formula	method	interface separation energy [J/m^2]	minimum distance across the interface d$_{min}$ [Å]	potential step due to the interface dipole [eV]
monoclinic HfS$_3$(001) on cubic ScAuSn(110)	r2SCAN+rVV10	1.16	2.38	0.600